Crystal  Case  Functional  Remark  Result
the gas-phase silylation Ir(acac)(cod) + SiHCl3 → Ir(SiCl3)(cod) + Hacac  Hacac: acetylacetone (enol), acac: acetylacetonate, cod: 1,5-cyclooctadiene  PBE0-D3(BJ)//ωB97X-D3(BJ)  not checked against measurements  relative enthalpy ΔH of the singlet TS in step 1 of 2 at 298 K (separated reactants as zero) 12.8 kJ/mol
insertion reaction RhCl3 + SiHCl → Rh(SiHCl2)Cl2 in the gas phase  -  r²SCAN-D4//ωB97X-D3(BJ)  the same calculation in ωB97M-V missed its lab check on activation energies; a ground state's spin is unsure  relative enthalpy ΔH of the singlet TS in step 2 of 2 at 298 K (separated reactants as zero) -379.8 kJ/mol
insertion reaction MoO2Br2 + SiHCl → MoO2(SiHBrCl)Br in the gas phase  -  PBE0-D3(BJ)//ωB97X-D3(BJ)  the same calculation in ωB97M-V missed its lab check on activation energies  relative enthalpy ΔH of the singlet TS in step 2 of 2 at 298 K (separated reactants as zero) -164.3 kJ/mol
vapor-phase ligand metathesis of RuOF4 with Al(CH3)2Cl giving RuOClF3 and Al(CH3)2F  -  r²SCAN-D4//ωB97X-D3(BJ)  not checked against measurements  relative enthalpy ΔH of the singlet TS in step 2 of 2 at 298 K (separated reactants as zero) -89.3 kJ/mol
gas-phase oxidative addition of CH4 to RuCl2(CO)2 to form RuH(CH3)Cl2(CO)2  -  PW6B95-D3(BJ)//ωB97X-D3(BJ)  the same calculation in ωB97M-V missed its lab check on activation energies; a lower saddle may exist  relative enthalpy ΔH of the singlet TS in step 1 of 2 at 298 K (separated reactants as zero) 14.1 kJ/mol
vapor-phase ligand metathesis of Ir(CH2CHCH2)(CO)3 with Zn(C2H5)2 giving Ir(C2H5)(CO)3 and Zn(CH2CHCH2)(C2H5)  -  PBE0-D3(BJ)//ωB97X-D3(BJ)  not checked against measurements; DFT didn't confirm the whole path; the saddle lies below the separated products; part of the path wasn't followed, so the barrier may be higher  activation enthalpy ΔH‡ at 298 K relative to separated reactants (singlet pathway) 10.2 kJ/mol
vapor-phase ligand metathesis of Pt(CH2CHCH2)2 with AlH3 giving PtH(CH2CHCH2) and AlH2(CH2CHCH2)  -  r²SCAN-D4//ωB97X-D3(BJ)  not checked against measurements; a lower saddle may exist  relative enthalpy ΔH of the singlet TS in step 1 of 2 at 298 K (separated reactants as zero) -65.4 kJ/mol
the gas-phase ligand exchange TaI5 + TiCl4 → TaClI4 + TiCl3I  -  PBE0-D3(BJ)//ωB97X-D3(BJ)  not checked against measurements  relative enthalpy ΔH of the singlet TS in step 1 of 2 at 298 K (separated reactants as zero) -20.9 kJ/mol
vapor-phase ligand metathesis of TaCl5 with Ga(CH3)3 giving Ta(CH3)Cl4 and Ga(CH3)2Cl  -  ωB97M-V//ωB97X-D3(BJ)  not checked against measurements  relative enthalpy ΔH of the singlet TS in step 1 of 2 at 298 K (separated reactants as zero) -21.3 kJ/mol
gas-phase protolysis Ru(C2H5)Cp(CO)2 + HBr → RuCpBr(CO)2 + C2H6  -  PW6B95-D3(BJ)//ωB97X-D3(BJ)  the same calculation in ωB97M-V missed its lab check on activation energies  relative enthalpy ΔH of the singlet TS in step 1 of 2 at 298 K (separated reactants as zero) 63.2 kJ/mol
homogeneous gas-phase protolytic reaction between Pt(CH3O)Cl(CO)2 and CH3OH producing Pt(CH3O)2(CO)2 and HCl  -  PBE0-D3(BJ)//ωB97X-D3(BJ)  the same calculation in ωB97M-V missed its lab check on activation energies; a lower saddle may exist  relative enthalpy ΔH of the singlet TS in step 1 of 2 at 298 K (separated reactants as zero) 51.7 kJ/mol
gas-phase ligand exchange Pt(CH3)2(cod) + SiH2Cl2 ⟶ PtH(CH3)(cod) + SiHCl2CH3  cod: 1,5-cyclooctadiene  PBE0-D3(BJ)//ωB97X-D3(BJ)  not checked against measurements; part of the path wasn't followed, so the barrier may be higher  relative enthalpy ΔH of the singlet TS in step 1 of 2 at 298 K (separated reactants as zero) 37.5 kJ/mol